First-principles data

Calculations on LaAgOSe (P3m1) with PBE (remark: without LO-TO splitting) yield a highest Γ-point phonon frequency of 282 cm⁻¹.

Calculations on SnBi (I-4m2) (+2.4% biaxial strain in the (100) plane) with PET-OMat-S (machine-learned potential) (remark: without LO-TO splitting) yield a highest Γ-point phonon frequency of 73 cm⁻¹.

Calculations on Mo<sub>4</sub>S<sub>5</sub>Se<sub>3</sub> (P3m1) with r²SCAN+D3(BJ) (remark: without LO-TO splitting) yield a highest Γ-point phonon frequency of 466 cm⁻¹.

Calculations on InAlO3 (R3m) with MACE-MPA-0+D3(BJ) (machine-learned potential) (remark: without LO-TO splitting) yield a highest Γ-point phonon frequency of 710 cm⁻¹.

With GFN1-xTB (tight binding), we obtain for CuPt-ordered In<sub>2</sub>PAs (+1% uniaxial strain along [0001], other dimensions held) (remark: without LO-TO splitting) a highest Γ-point phonon frequency of 321 cm⁻¹.

With MACE-MPA-0+D3(BJ) (machine-learned potential), we obtain for MgSnN<sub>2</sub> (magnesium tin nitride) (P3m1) (remark: without LO-TO splitting) a highest Γ-point phonon frequency of 643 cm⁻¹.

With PET-OMAD-S (machine-learned potential), we obtain for SnWO<sub>5</sub> (Pmc2<sub>1</sub>) (remark: without LO-TO splitting) a highest Γ-point phonon frequency of 1012 cm⁻¹.

Calculations on YGaO<sub>3</sub> (R3c) with PBE (remark: without LO-TO splitting) yield a highest Γ-point phonon frequency of 629 cm⁻¹.